With DFT-r2SCAN, we obtain for a free-standing 0.39 nm thick (001) film of tetragonal W2N (space group I41/amd, No. 141) (6 atomic layers, both faces W-terminated and cut 0.14 Å above the next N layer) an optimized spacing between atomic layers 1 and 2 counted from the top surface (negative since the layers have crossed) of -0.301 angstrom, a relaxed interlayer distance between layers 2 and 3 from the top of 0.449 angstrom and a relaxed interlayer distance between layers 3 and 4 from the top of 1.528 angstrom.
With HSE06 (relaxed in HSE06), we obtain for the Cl_O defect in amorphous InGaZnO4 with a low mass density of 5.24 g cm⁻³ (mean over sites) (remark: a learned potential made the glass; not checked against measurements; some of its traps are shallow in r2SCAN, and may ionise in a larger cell) a (+/-) thermodynamic transition level below the conduction band edge of -0.47 eV.
With HSE06 on r²SCAN geometries, we obtain for an O atom (bonded to 3 Ga; 2.71 Å from the defect) at interstitial H (charge +1; as a hydroxyl; nearest metals Ga at 2.4 Å, Ga at 2.6 Å, Ga at 2.7 Å, In at 2.8 Å and In at 2.9 Å) in amorphous In-Ga mixed oxide with a molar In-to-Ga ratio of 1:5 (remark: such values missed their lab check; a learned potential made the glass) a ¹⁷O C_Q of 4.79 MHz.
With r²SCAN+rVV10, we obtain for the reaction La-O-H* + GaMe3 → La-O-GaMe2* + CH4 (next cycle's ligand exchange; following O-H* + LaCp3 → O-La(C5H5)2* + CpH and then O-La(C5H5)2* + H2O → O-La(C5H5)(OH)* + CpH and then O-La(C5H5)(OH)* + H2O → O-La(OH)2* + CpH; the grafted La is bonded to two O and two OH of the surface) on SiO2(101) (α-cristobalite, 4.9 single silanols/nm²) (1.63 nm² cell) (remark: not checked against measurements; the starting surface has a lower form) an adsorption energy E_ads of the reactant (negative = exothermic) of -1.41 eV, a reaction energy from separated reactants to separated products of -1.18 eV, a reaction energy from separated reactants to separated products at the most favorable site found of -1.32 eV, an energy of reaction with all products still adsorbed, relative to the isolated reactants of -1.30 eV and a desorption energy of the gas-phase product of 0.11 eV.
Calculations on an O atom (bonded to 2 In and 2 Zn; 3.87 Å from the defect) at interstitial H (charge +1; as a hydroxyl; nearest metals Ga at 2.4 Å, Zn at 2.5 Å, Ga at 2.7 Å, Zn at 2.8 Å and In at 2.9 Å) in amorphous In-Ga-Zn oxide (In:Ga:Zn = 1:1:2) with DFT-r2SCAN (remark: such values missed their lab check; a learned potential made the glass) yield a ¹⁷O C_Q of 1.76 MHz and a η_Q of 0.50.
Calculations on Al(hfac)(CH3) adsorbed on Al/Cu-terminated η2-CuAl(001) (axes b < c < a) (hfac: hexafluoroacetylacetonate) with rev-vdW-DF2 yield a q_Bader(ads) of -1.22 e, a work-function difference between the surface with and without the adsorbate, one adsorbate per 1.48 nm² of 0.35 eV and a harmonic ν_max of the adsorbate of 3099 cm^-1.
Calculations on a Zn atom (bonded to 5 O; 3.65 Å from the defect) at interstitial H (charge -1; as H on metal; nearest metals Zn at 1.8 Å, In at 1.9 Å, In at 2.3 Å, Zn at 2.8 Å and Zn at 3.2 Å) in amorphous In-Zn mixed oxide with a molar In-to-Zn ratio of 1:2 with LAK on r²SCAN geometries (remark: such values missed their lab check; a learned potential made the glass; usually not the lowest form at this charge; includes a lasting rearrangement of the glass) yield a QCC C_Q for Zn-67 of 17.1 MHz.
With LAK on r²SCAN geometries, we obtain for AlSb (F-43m) at a substitutional C doping level of 2.7×10²⁰ cm⁻³ (Sb-site dopant fraction x = 1.56%) (periodic array of neutral dopants, at the undoped r2SCAN+rVV10 lattice, no spin-orbit coupling) (remark: not checked against measurements) a change in VBM energy due to doping, with the host atom cores as reference of 0.028 eV, an unfolded weight at the valence band edge E_v of 98 %, a VBM weight on C of 0.5 %, a host-core-aligned shift of the conduction band minimum (CBM) with doping of -0.015 eV, a remaining spectral weight at the bottom of the conduction band of 69 % and a C character at the bottom of the conduction band of 3.8 %.
Calculations on an O atom (neighbours Ga at 1.93 Å (which has 4 O), In at 2.22 Å (6 O), Zn at 2.22 Å (4 O), In at 2.34 Å (6 O); 3.91 Å from the defect) at an O vacancy (charge +2; the missing O was bonded to 1 In and 2 Ga; nearest metals In at 1.9 Å, Ga at 2.5 Å, Ga at 2.6 Å, Ga at 3.0 Å and Ga at 3.3 Å) in amorphous 2:3:1 indium-gallium-zinc oxide with HSE06 on r²SCAN geometries (remark: such values missed their lab check; a learned potential made the glass) yield a ¹⁷O C_Q of 3.10 MHz and a η_Q of 0.62.
Calculations on a complex of the gallium vacancy and hydrogen at an interstitial site in beta-Ga2O3 (on the Ga site with 4 O neighbours at a mean 1.84 Å, net spin 1 μB at charge -1 and 0 μB at charge -2, in a metastable form at charge -1) with HISS + one-dimensional multiphonon theory with HSE06 coupling (remark: the host also self-traps holes; from an extrapolated curve; near or past the s-wave limit, so it only shows fast capture; such values missed their lab check badly, and real capture can be far faster) yield a direct non-radiative multiphonon capture cross-section for holes at 300 K, defect initially in charge state -2 of 8.4e-15 cm².
With HISS, we obtain for a complex of aluminum at the silicon position and the carbon vacancy in 4H-SiC (on the hexagonal site of C and the quasi-cubic site of Si, net spin 0 μB at charge +1 and 1 μB at charge 0, in a metastable form at charge +1) (remark: such values missed their lab check) a Franck–Condon shift d_FC in charge state +1, from the geometry of charge state 0 of 0.53 eV, a Huang–Rhys S of the final charge state +1 after a vertical transition at the geometry of charge state 0 of 11, a ħω_eff, charge state q = +1, along the +1/0 configuration coordinate of 45 meV, a Franck–Condon shift d_FC in charge state 0, from the geometry of charge state +1 of 0.47 eV, a Huang–Rhys S of the final charge state 0 after a vertical transition at the geometry of charge state +1 of 9.6 and a ħω_eff, charge state q = 0, along the +1/0 configuration coordinate of 43 meV.
With r²SCAN + transition-state theory with a kT/h prefactor, we obtain for a regular Ge-Ge bond near the interface of nitrided GeO2 on Ge(001) (1.1 Å into the Ge from interface 2, total charge 0, reaction: among the atoms of Ge-Ge + NH3, a step that breaks Ge-N, Ge-Ge and N-H and forms Ge-H, Ge-H, Ge-O and Ge-N) (remark: one path at one site in one model; a more direct path may be much lower; an end point may not be fully relaxed; more than one step, with one saddle converged; not checked against measurements) a base-10 logarithm of the reverse rate constant (s⁻¹) including zero-point energy at 125 °C of 1.7 and a base-10 logarithm of the reverse rate constant (s⁻¹) including zero-point energy at 400 °C of 6.5.
With transition-state theory on RPBE with r²SCAN+rVV10's prefactor, we obtain for a single Ge adatom on bare TaC(100) (remark: the same calculation in r2SCAN+rVV10 missed its lab check on barriers) an adatom hop rate per path along the easy diffusion direction at 25 °C of 6000 s⁻¹, an adatom hop rate per path along the easy diffusion direction at 100 °C of 290000 s⁻¹, an adatom hop rate per path along the easy diffusion direction at 250 °C of 2.4e+07 s⁻¹ and an adatom hop rate per path along the easy diffusion direction at 400 °C of 2.7e+08 s⁻¹.
With DFT-PBEsol, we obtain for Gd-doped wurtzite GaN with Gd on 33.3% of cation sites ((0001) film at -3% biaxial strain, one quasi-random Ga32Gd16N48 cell, lowest unconstrained path found for polarization reversal in 48 formula units) (remark: not checked against measurements) a polarization reversal barrier of 45.6 meV per formula unit.
Calculations on oxygen at an interstitial site in wurtzite AlN (net spin 1 μB at charge -1 and 0 μB at charge -2, in a metastable form at charge -2) with HISS (remark: one charge is never the lowest (negative U); such values missed their lab check) yield a Franck–Condon shift d_FC in charge state -1, from the geometry of charge state -2 of 1.72 eV and a Franck–Condon shift d_FC in charge state -2, from the geometry of charge state -1 of 1.95 eV.
Calculations on the reaction WO2* → WO* + O* on Si-terminated tetragonal WSi2(112) precovered with 16.9 Si per nm² (1.24 nm² cell) with optB88-vdW//rev-vdW-DF2 (remark: the same calculation in rev-vdW-DF2 missed its lab check on clean surfaces' barriers; the surface itself rearranges; an adsorbed state may be short-lived; the layer has a lower arrangement that the search missed) yield an E_a from the adsorbed reactant of 0.01 eV.
With PBEsol on HSE06 geometries, we obtain for a complex of fluorine at the oxygen position and magnesium at the hafnium position in ferroelectric orthorhombic HfO2 (charge 0, spin 1/2, on the O site with 3 Hf at a mean 2.10 Å, about C1 symmetry, nucleus: Hf with 7 O at 2.02 to 2.24 Å, 2.24 Å from the atom with the most spin) (remark: this charge is never the stable one; the electron may be partly the host's own) a Voronoi spin population of the atom of -0.008 electrons.
Calculations on the transition state of the gas-phase oxidative addition Ir(Me-amd)(CO) + H2O → IrH(Me-amd)(OH)(CO) (singlet path; Me-amd: N,N'-dimethylacetamidinate) with ωB97X-D3(BJ) yield an absolute value of the imaginary frequency of 1146 cm^-1 and an overall charge on the first reactant's atoms by Hirshfeld (stockholder) partitioning of 0.07 e.
With DFT-HSE06, we obtain for Al on Hf's site next to Ta on Hf's site in HfZrO4 (space group Pc) (polar orthorhombic phase, Hf and Zr in alternate (001) planes, charge +1, spin 1/2, about C1 symmetry, nucleus: O with 2 Hf at 2.02 to 2.22 Å and 1 Zr at 2.15 Å, 2.68 Å from the atom with the most spin) a ¹⁷O principal hyperfine coupling constant (smallest in magnitude) of -1.78 MHz, an intermediate-magnitude principal value of the ¹⁷O hyperfine tensor of -1.99 MHz, a ¹⁷O HFC principal value A_ii (greatest in magnitude) of -30.1 MHz and a core correction A_1c to the ¹⁷O Fermi-contact hyperfine coupling of 7.84 MHz.
With rev-vdW-DF2, we obtain for Al(C2H5)3 on the Al-terminated (110) surface of γ-TiAl bearing 17.5 F atoms per nm² (1.37 nm² cell) (remark: the surface itself rearranges; the layer has a lower arrangement that the search missed; the search may have missed a lower arrangement of the layer; may include a further rebuilding of the surface) a ΔWF on adsorption of 0.38 eV and a harmonic ν_max of the adsorbate of 2978 cm^-1.
With binary-encounter-Bethe (BEB) theory on G0W0 levels//ωB97X-D3(BJ), we obtain for gaseous Hf(NMe2)3(O2CH) (name: tris(dimethylamido)(formato)hafnium) (remark: not checked against measurements) an electron-impact ionization rate constant (Maxwellian EEDF, T_e = 2 eV) of 1.3e-15 m³/s, an electron-impact ionization rate constant (Maxwellian EEDF, T_e = 3 eV) of 8.8e-15 m³/s, an electron-impact ionization rate constant (Maxwellian EEDF, T_e = 5 eV) of 5.1e-14 m³/s and an electron-impact ionization rate constant (Maxwellian EEDF, T_e = 10 eV) of 2.5e-13 m³/s.
With RPBE on r²SCAN geometries, we obtain for Ta migration by the vacancy mechanism in VN (space group P-6m2) (on V's site, paired with a vacancy of V, rich limits set by the pure elements or spontaneous vacancies, ignoring other compounds) (remark: the same calculation in r2SCAN missed its lab check; diffusion in real samples may be far faster) an E_a for diffusion, equilibrium c_v, V-rich of 6.50 eV and an E_a for diffusion, equilibrium c_v, N-rich of 4.55 eV.
Calculations on a surface Ta atom (bonded to 10 Ta, and to O of the adsorbate; 0.1 Å above the adsorbate-free surface's top heavy atom; one of 4 alike) beside reacted O2 (split into 2 × O (on Ta)) on bare Ta(110) surface (coverage 0.81 per nm²) with r²SCAN ΔSCF on r²SCAN+rVV10 geometries (remark: other products may be lower) yield a Ta 4f7/2 core-level binding energy (CLBE, Fermi-level reference, aligned to one measured peak) of 22.32 eV, a Ta 4f7/2 chemical shift referenced to the substrate's own Ta 4f7/2 line of 0.76 eV, a ΔBE_initial(Ta 4f7/2) vs. substrate peak of 0.85 eV and a relaxation contribution to the Ta 4f7/2 chemical shift with respect to the substrate peak of -0.09 eV.
With TASK on r²SCAN geometries, we obtain for InAlP2 (P-4m2) with 3.12% of the P sites occupied by S (6.8×10²⁰ cm⁻³) (ordered alloy, periodic array of neutral dopants, at the undoped r2SCAN lattice, no spin-orbit coupling) (remark: not checked against measurements) a doping-induced shift of the lowest level of the split conduction band edge of -0.141 eV, a spectral weight of the lowest sublevel of the split CBM of 44 %, a shift with doping of the next-to-lowest level of the split conduction band minimum (CBM) of 0.006 eV and a spectral weight of the second-lowest level of the split conduction band edge of 50 %.
With HSE06-D3(BJ)//r²SCAN+rVV10, we obtain for the etch step (*Ge)2(*GeF)GeF + Cl2(g) → (*Ge)2GeClF + *GeClF (Cl2 breaking the Ge-Ge dimer bond) on Ge(100)-(2×1):F with one F per dimer atom (1.28 nm² cell) (remark: r2SCAN+rVV10 missed its lab check on barriers; a lower path may exist; a state is metallic, and so sensitive to the k-mesh; its electronic state is in doubt) an intrinsic activation barrier (referenced to the adsorbed reactants) of 1.27 eV, an E(TS) − E(separated reactants) of 1.06 eV, an activation energy of the reverse reaction of 4.36 eV and an effective activation energy E_a,eff (greatest rise from any state to any later state) of 1.27 eV.
With PBEsol on r²SCAN+rVV10 geometries, we obtain for a RuAl/Hf0.5Zr0.5O2/RuAl capacitor (polar Pca2_1 (001) film, (110) electrodes, short-circuited) (8 cation planes thick, ordered alloy, CsCl-type RuAl strained to fit the film, abrupt single-domain model, polarization counted from cubic fluorite, with 1/2 O removed and 1/2 F added for each outermost cation at its top interface) (remark: not checked against measurements) an up-minus-down polarization difference in n-type SBH, averaged over both electrodes of 0.32 eV and a ΔE (P_up state minus P_down state) of -0.24 J/m².
Calculations on a C atom (bonded to 1 C at 1.57 Å and 3 Si at 1.93 to 1.95 Å; 1.7 Å from the defect's centre; 3.9 Å into the 4H-SiC from the interface) at a Si vacancy (charge +1; spin moment 1 μB; 5.3 Å into the 4H-SiC from the interface) in a stack of heterostructure of SiO2 on 4H-SiC with (11-20) substrate orientation with r²SCAN ΔSCF on HSE06 geometries (remark: atoms' shifts narrowly missed their lab check; one small model of the interface; the mean of any spin-split line; atoms move off their sites) yield a C 1s chemical shift relative to the same atom in the absence of the defect of 1.05 eV.
Calculations on gaseous Co(CH3NC(CH2)NCH3)(Me-amd) (Me-amd: N,N'-dimethylacetamidinate) with ωB97M-V//ωB97X-D3(BJ) (remark: the singlet is spin-contaminated, so the true gap may be twice this; a ground state's spin is unsure) yield an energy of the singlet relative to the quintet of 23.2 kJ/mol.
With HSE06-D3(BJ)//r²SCAN+rVV10, we obtain for the etch reaction 1/2 Al2O3(s) + 3 HCl(g) + THF(g) → AlCl3(THF)(g) + 1.5 H2O(g) of bulk Al2O3 (space group R-3c) (remark: only r2SCAN+rVV10 has a lab check's verdict) an overall reaction energy per removed atom of -0.03 eV.
Calculations on Li-Sc co-doped h-BN-like ZnO (16.7% Li, 16.7% Sc of cation sites), constrained to be planar (stress-free, one quasi-random Zn32Li8Sc8O48 cell) with DFT-r2SCAN (remark: not checked against measurements) yield a total energy relative to the wurtzite structure of 27.0 meV per formula unit.
With RPBE on r²SCAN geometries, we obtain for aluminum diffusion via vacancies in cubic NiSi2 (space group Fm-3m, No. 225) (on Si's site, paired with a vacancy of Si, rich limits set by the pure elements or spontaneous vacancies, ignoring other compounds) (remark: the same calculation in r2SCAN missed its lab check; an upper bound; diffusion in real samples may be far faster) an E_a for diffusion, equilibrium c_v, Ni-rich of 1.43 eV and an E_a for diffusion, equilibrium c_v, Si-rich of 1.90 eV.
With LAK on r²SCAN geometries, we obtain for a Zn atom (bonded to 4 O; 2.52 Å from the defect) at an O vacancy holding one H (charge -1; as H on metal; the missing O was bonded to 2 Ga and 1 Zn; nearest metals Ga at 1.7 Å, Zn at 1.9 Å, Ga at 2.5 Å, Zn at 3.2 Å and Ga at 3.3 Å) in amorphous 1:3:6 indium-gallium-zinc oxide (remark: such values missed their lab check; a learned potential made the glass; it may ionize in a larger cell; metals trap two of the electrons, and in HSE06 such forms are almost never as stable as charge +1; the sign means little, as η is near 1) a QCC C_Q for Zn-67 of 34.4 MHz.